compound & symmetry & system & theory & hole effective mass (harmonic mean over directions) [m0] & strain-induced change in total energy [meV per atom] & average in-plane stress (tensile positive) [GPa] \\
\hline
RbScO$_2$ & P6$_3$/mmc, #194 & -4.5% biaxial strain in the (0001) plane & DFT-PBE & 1.211 & 54.49 & -13.74 \\